CaTaN2 (R-3m, #166) by DFT-r2SCAN → photon-energy span of the optically clear window above the lowest-lying plasmon mode 0.00 eV, width of the photon-energy range with indefinite permittivity 0.47 eV, CIE 1976 a,b chroma 2, L* colour parameter 57, CIELAB a* 2, b* 0.00
Hf2TaN4 (I4/mmm) by DFT-r2SCAN → photon-energy span of the optically clear window above the lowest-lying plasmon mode 0.00 eV, width of the photon-energy range with indefinite permittivity 0.00 eV, CIE 1976 a,b chroma 8, L* colour parameter 61, CIELAB a* -6, b* -5
LiRu2As (Fm-3m, #225) by DFT-r2SCAN → photon-energy span of the optically clear window above the lowest-lying plasmon mode 0.00 eV, width of the photon-energy range with indefinite permittivity 0.00 eV, CIE 1976 a,b chroma 19, L* colour parameter 66, CIELAB a* -4, b* -18